DFT results

Compound, Symmetry, Case, Functional, Remark, Result
magnesium-doped tetragonal ZrO2 (space group P42/nmc) with Mg on 3.12% of its cation sites and compensating vacancies on 1.56% of its O sites, -, "film constrained in plane to the (111) net of the polar phase, biaxially strained by +2%, own lowest-energy orientation, alloy modeled by one Zr31MgO63 SQS", LDA, "not checked against measurements; the tetragonal cell is distorted, and is tetragonal only on average", shortest pseudocubic lattice parameter 5.067 Å; intermediate-length cell edge in the pseudocubic setting 5.070 Å; longest cell edge in the pseudocubic setting 5.158 Å
bare W(110), -, "reaction Mo(NtBu)2(NMe2)2 → Mo(NtBu)2(NMe2)* + NMe2* (Mo(NtBu)2(NMe2)2 = bis(tert-butylimido)bis(dimethylamido)molybdenum) at a full inhibitor layer of trimethoxy(propyl)silane (bound by Si(nPr)(OMe)3 → SiC5H13O2* + CH2O* + ½ H2; 2.0 per nm²), 1.48 nm² cell, gas at 10 Pa", transition-state theory on r2SCAN+rVV10, "not checked against measurements; a product has no bond to the surface, and might desorb; the inhibitors move aside, over an unknown barrier; with estimated vibrations", "log₁₀ of the net reaction rate per surface site (s⁻¹) at 150 °C, side reactions ignored -36.6; log₁₀ of the net reaction rate per surface site (s⁻¹) at 250 °C, side reactions ignored -30.9; log₁₀ of the net reaction rate per surface site (s⁻¹) at 350 °C, side reactions ignored -27.0"
the gas-phase dissociation P(OH)2 → P(OH) + OH, -, -, B2GP-PLYP-D3(BJ)//ωB97X-D3(BJ), not checked against measurements, BDE(0 K) 4.00 eV
the reactant complex of the gas-phase ligand exchange Nb(CH3)3Cl2 + BH3 → NbH(CH3)3Cl + BH2Cl, -, singlet, PW6B95-D3(BJ)//ωB97X-D3(BJ), not checked against measurements, relative enthalpy at 298 K (vs. separated reactants) -146.0 kJ mol⁻¹
ionizing collision of an electron with a free GaOI molecule producing GaI + O⁺ + 2e, -, -, ωB97M-V//ωB97X-D3(BJ), not checked against measurements, reaction threshold energy from thermochemistry at 0 K 16.84 eV
Σ19 (116)[1-10] symmetric tilt grain boundary in diamond-cubic Si, -, -, PBEsol, not checked against measurements; a lower structure may exist; may depend on the cell's size, interfacial work of separation 2.19 J/m²
"AlH(CH3)I* dissociation to Al(CH3)I* + H* on the (110) face of the γ phase of TiAl, Al-terminated", -, -, rev-vdW-DF2, the saddle has no imaginary mode on a rigid slab; the saddle is mainly another motion than the bond's breaking, transition-state Al–H bond length for the bond being broken 1.91 Å; total net Bader charge of the adsorbed species in the TS geometry -1.09 e; zero-point energy contribution to the forward activation barrier -0.03 eV
the gas-phase reaction Cu(hfac)2 → Cu(hfac) + hfac, -, hfac: hexafluoroacetylacetonate, a collision-limit estimate on ωB97M-V//PBE0-D3(BJ) with Lindemann falloff, not checked against measurements, log10 of the upper-bound first-order rate constant (s⁻¹) at 300 °C under 100 Pa of N2 -6.3
orthorhombic yttrium monosilicide, Cmcm, "hop of a host Si atom into an adjacent Si vacancy, d = 3.84 Å, Δ(x, y, z) = (0, 0, -1) in fractional coordinates", RPBE + a wind-force scattering model, the same calculation in r2SCAN missed its lab check; not relaxed in its magnetic state; its sign is often wrong in transition metals, electron-wind coefficient K = Z*_wind ρ for current along the jump (negative for a push along the electron flow) -132 micro-ohm cm
monoclinic HfO2, P21/c, "As on O's site, on the O site with 3 Hf neighbours at a mean 2.08 Å, net spin 1 μB at charge 0 and 0 μB at charge -1", DD-r2SCAN, "one charge is never the lowest (negative U); the host also self-traps holes; such barriers missed their lab check, and real ones can be far lower", "E_b (Marcus), hole capture, q = -1 2.32 eV"
one Pt atom on suspended single-layer 1H-MoS2 containing one Mo vacancy, -, -, r2SCAN+rVV10, not checked against measurements; leaving the opening costs more, cross-layer diffusion barrier from the global-minimum site 0.85 eV
inward B diffusion step at the Al3Sc(111) surface terminated by Al and Sc, -, "1.1 B atoms per nm², from the lowest-energy adsorption site to the lowest-energy subsurface site at depth ≤ 2.15 Å", BEEF-vdW + harmonic transition-state theory on rescaled rev-vdW-DF2 geometries and vibrations, not checked against measurements, decadic logarithm of the 200 °C rate coefficient in s⁻¹ 5.7; decadic logarithm of the 300 °C rate coefficient in s⁻¹ 7.0; decadic logarithm of the 400 °C rate coefficient in s⁻¹ 8.0
the gas-phase ion-pair formation e⁻ + MoCp(CO) → Mo(CO)⁺ + Cp⁻ + e⁻, -, -, ωB97M-V//ωB97X-D3(BJ), not checked against measurements; a ground state's spin is unsure, reaction threshold energy from thermochemistry at 0 K 8.48 eV
vacant O site in amorphous In–Ga oxide (In:Ga = 1:1), -, average over sites, HISS, a learned potential made the glass; not checked against measurements, "lowest single-hop barrier, charge +2, vacancy moving 0.84 eV"
gaseous MoCp2H, -, name: bis(cyclopentadienyl)hydridomolybdenum, ωB97M-V//ωB97X-D3(BJ), not checked against measurements, IP_vert 6.17 eV; ionization energy (adiabatic) 6.02 eV; EA (vertical) 0.45 eV; EA_adiab 0.58 eV; anion vertical detachment energy 0.63 eV
atomic O adsorbed on bare bixbyite Y2O3(111), -, areal density of adsorbates: 0.52 nm⁻², HSE06-D3//r2SCAN+rVV10, not checked against measurements, E_ads (negative for stable adsorption) -2.80 eV; E(adsorbate/surface) − E(surface) − ½E(O2) -0.09 eV
fluorine atom adsorbed on the clean (100) facet of ZrN, -, areal density of adsorbates: 0.73 nm⁻², r2SCAN+rVV10, the program warned about an electronic state, "Bader charge on the adsorbate (net, positive for electron loss) -0.76 e; ΔΦ 0.40 eV; magnitude of the net Hirshfeld spin moment on the adsorbate 0.00 μB"
amorphous oxide of In and Zn in the atomic ratio 1:5, -, "O atom (bonded to 1 In and 3 Zn; 3.82 Å from the defect) at an O vacancy holding one H (charge +1; as H on metal; the missing O was bonded to 1 In and 3 Zn; nearest metals Zn at 1.9 Å, Zn at 2.0 Å, In at 2.4 Å, Zn at 2.8 Å and Zn at 3.1 Å)", LAK on r2SCAN geometries, such values missed their lab check; a learned potential made the glass, nuclear quadrupole coupling constant C_Q of ¹⁷O -2.52 MHz
the gas-phase dissociative electron attachment e⁻ + LaOBr → LaO + Br⁻, -, -, ωB97M-V//ωB97X-D3(BJ), not checked against measurements, reaction threshold energy from thermochemistry at 0 K 1.09 eV
the gas-phase ligand exchange Ir(acac)(CO)2 + AlCl3 → IrCl(CO)2 + Al(acac)Cl2, -, acac: acetylacetonate, ωB97X-D3(BJ), -, "ΔS_r(T = 298 K, P = 1 bar) 25.1 J/(mol K); ΔZPE of reaction -0.8 kJ mol⁻¹"
InCl3 on an a-Al2O3 surface with an OH density of 7.2 nm⁻², -, "coverage 0.90 × 10¹⁴ cm⁻², molecular state", HSE06-D3//r2SCAN+rVV10, "not checked against measurements; one small patch, and a learned potential made the glass; counts from the monomer, though the vapour can be largely dimers; the surface is metastable, as it has a lower form; a bond of the surface opens", E_ads (negative for stable adsorption) -2.43 eV
the reaction SiF2CH3* → SiFCH3* + F* on Ni/Si-terminated NiSi(111), -, -, rev-vdW-DF2, -, "transition-state Si–F bond length for the bond being broken 2.12 Å; abs(ν_imag) at the TS, rigid slab 106 cm^-1; total net Bader charge of the adsorbed species in the TS geometry -0.41 e; zero-point energy contribution to the forward activation barrier -0.04 eV"
β-molybdenum disilicide, -, interstitial As (As_i), DD-RSH-CAM + a hydrogenic model with r2SCAN's band mass, an unsure finite-size correction; a lower state may be missing; this method missed its lab check, acceptor ionization energy (0/-1) 0.00 eV; transition level ε(0/-1) measured down from the CBM 0.36 eV
added ruthenium atom in borosilicate glass with B:Si = 4:15, -, average of the lowest-energy sites of the cells, HSE06 on r2SCAN geometries, not checked against measurements; the glass is a bond-switching model, transition level ε(+2/+1) measured from the VBM 2.02 eV; transition level ε(+1/0) measured from the VBM 4.49 eV; acceptor ionization energy (0/-1) 5.35 eV
amorphous In-Ga-Zn oxide (In:Ga:Zn = 1:2:1), -, "O atom (bonded to 2 In and 1 Ga; 3.17 Å from the defect) at an O vacancy (charge 0; the missing O was bonded to 1 In, 2 Ga and 1 Zn; nearest metals Ga at 1.6 Å, In at 1.7 Å, Ga at 2.5 Å, Zn at 2.6 Å and In at 3.8 Å)", LAK on r2SCAN geometries, such values missed their lab check; a learned potential made the glass, nuclear quadrupole coupling constant C_Q of ¹⁷O 3.11 MHz
the reaction MoCp(CO)2* → Mo(CO)2* + (Cp)* on Mo(110) precovered with 11.4 O per nm², -, 1.75 nm² cell, harmonic transition-state theory on RPBE//rev-vdW-DF2, "the layer has a lower arrangement that the search missed; the barrier may be far too high, as the path may not begin at the reactant's lowest pose", log10 of the forward rate constant in s⁻¹ at 200 °C -27.4; log10 of the forward rate constant in s⁻¹ at 300 °C -19.9; log10 of the forward rate constant in s⁻¹ at 400 °C -14.6
"added Sb atom in organosilicate glass (SiCOH), methyl-to-silicon ratio 2:3", -, "in charge state 0, mean value across supercells", r2SCAN, the glass is a bond-switching model, "Bader atomic charge of Sb at the TS of the hop 0.11 e; net spin moment at the transition state of migration 1 μB; first-neighbor distance of Sb at the saddle point for migration 2.42 Å; E_strain(TS) of the amorphous host, migration 1.41 eV"
thermal ALD cycle Ni(CH2CHCH2)2 → purge → SiH3CH3 → purge for NiSi2 on the Si-terminated (111) surface of NiSi2, -, "doses: 10 Pa for 2 s then 100 Pa for 10 s, with 5 s purges", a mean-field microkinetic model on rev-vdW-DF2 (worse than guessing on published processes), "this model missed its lab check; growth from the precursor alone may be false; the model has no sink for the precursor's carbon, so any that stays limits growth; saturation is unsure, as dense layers rebuild the surface; self-limited growth, off the film's composition, with solid C favoured", net growth per cycle (GPC) of Ni at 200 °C 0.47 atoms/nm²; net growth per cycle (GPC) of Si at 200 °C 0.26 atoms/nm²
gaseous AsCl2(OEt), -, name: dichloro(ethoxy)arsine, B2GP-PLYP-D3(BJ)//ωB97X-D3(BJ), not checked against measurements, IP_vert 10.52 eV; EA_adiab 1.32 eV; anion vertical detachment energy 3.27 eV
isolated neutral Co–Cs diatomic system, -, "zero of energy at infinitely separated atoms, lowest electronic state obtained", scalar-relativistic r2SCAN, not checked against measurements; r2SCAN's free Co atom has a configuration that isn't the lowest in CCSD(T), interaction potential at an internuclear distance of 1 Å 151.2 eV; interaction potential at an internuclear distance of 1.1 Å 93.30 eV; interaction potential at an internuclear distance of 1.2 Å 58.38 eV; interaction potential at an internuclear distance of 1.3 Å 36.74 eV; interaction potential at an internuclear distance of 1.4 Å 23.06 eV; interaction potential at an internuclear distance of 1.5 Å 14.32 eV
an isolated pair of neutral V and I atoms, -, "lowest electronic state found, spin-unrestricted", scalar-relativistic PBE0, unlike r2SCAN's, number of spin-up minus spin-down electrons with the atoms 0.3 Å apart 2; number of spin-up minus spin-down electrons with the atoms 0.35 Å apart 2
amorphous oxide with a metal composition of In:Ga:Zn = 3:1:2, -, "O atom (bonded to 3 In and 1 Zn at 2.04 to 2.41 Å), quenched sample no. 4, free of defects", LAK on r2SCAN geometries, such values missed their lab check; a learned potential made the glass, nuclear quadrupole coupling constant C_Q of ¹⁷O 3.06 MHz